Computed values

Calculations on tetragonal Ti₂AgCu (P4mm, No. 99) with MACE-MPA-0 (machine-learned potential) yield a G_VRH of 38.67 GPa, a Hill Young's modulus EH of 103.7 GPa, a stiffness matrix element C11 of 159.4 GPa, a stiffness matrix element C12 of 104.0 GPa, a stiffness matrix element C13 of 102.8 GPa and a stiffness matrix element C33 of 101.7 GPa.
Calculations on cubic ordered Ba₀.₅Sr₀.₅Hf₀.₅Ti₀.₅O₃ (F4̄3m, No. 216) with PBEsol yield an average electron effective mass of 0.61 m_0.
Calculations on orthorhombic TiMoSi₄ (Amm2, No. 38) ((001)-plane biaxial strain: +1%) with PET-MAD-S 1.6 (machine-learned potential) yield an E_strained − E_unstrained of 2.672 meV atom⁻¹ and a mean in-plane normal stress in the tension-positive convention of 2.996 GPa.
Calculations on orthorhombic KScZr₂O₆ (Amm2, No. 38) with r²SCAN yield a theoretical band-gap energy of 3.9 eV.
Calculations on CsCl-type MgSc with r²SCAN yield an atomic volume of 23 Å^3/atom.
With LDA, we obtain for tetragonal SrMg₂Pb (P4/mmm, No. 123) (remark: doubtful: it includes the strain energy of another functional's geometry) a ΔHf of -0.1 eV atom⁻¹.
With PBE, we obtain for orthorhombic YInGaN₃ (Imm2, No. 44) an average electron effective mass of 0.08 m_0.
With PET-OMat-S+D3(BJ) (machine-learned potential), we obtain for rhombohedral ordered CdSe₀.₅Te₀.₅ (R3m, No. 160) ((0001)-plane biaxial strain: +1.2%) a wavenumber of the lowest-lying optical phonon at the Brillouin zone centre (negative if imaginary) of 27.03 1/cm.
Calculations on Zr3Si3N8 (Pm) with PBE yield a ΔHf of -1.1 eV atom⁻¹.
With CHGNet 0.3.0 (machine-learned potential), we obtain for cubic mercury thiochromite (HgCr₂S₄) (Fd3̄m, No. 227) an atomic volume of 20 Å^3/atom.
Calculations on orthorhombic ordered Ba₀.₅Sr₀.₅FCl (Imma, No. 74) with HSE06@PBE yield a theoretical lowest direct band-gap energy E_dir of 7.103 eV.
With PBE+D3(BJ), we obtain for Janus SnSSe a ρ_calc of 5.316 g cm⁻³, a mean NN distance of 2.640 Å, a cell parameter a of 3.749 Å, a c lattice constant of 5.897 Å and an average distance from the Sn site to its 6 nearest neighbors of 2.654 Å.